crystal & system & method & remark & initial-state Ga 2p XPS shift produced by the defect at a single atomic site 1.8 Å from its center [eV] & initial-state In 3d XPS shift produced by the defect at a single atomic site 2.0 Å from its center [eV] & change in As 3d binding energy on introducing the defect (initial-state model, single atom, lower in value of 2 kinds of site 3.5 Å from the defect centre) [eV] & defect-induced chemical shift of the arsenic 3d binding energy (initial state, one atom, higher-valued of 2 environments at 3.5 Å from the defect centre) [eV] & initial-state O 1s XPS shift produced by the defect at a single atomic site 3.6 Å from its center [eV] & initial-state As 3d XPS shift produced by the defect at a single atomic site 3.7 Å from its center [eV] \\
\hline
As-terminated In$_{0.5}$Ga$_{0.5}$As(001)/Al$_2$O$_3$ heterostructure & As dangling bond (backed by one As, one Ga and one In) with O in place of the As (charge -2; 1.6 Å into the In0.5Ga0.5As from the interface; nearest its centre are O at 0.0 Å, Ga at 1.8 Å and In at 2.0 Å) in a stack & PBEsol on HSE06 geometries & atoms' shifts narrowly missed their lab check; one small model of the interface; the alloy is an ordered stand-in; includes a wider rearrangement of the stack & -0.98 & -0.63 & -0.51 & -0.33 & -0.45 & -0.43 \\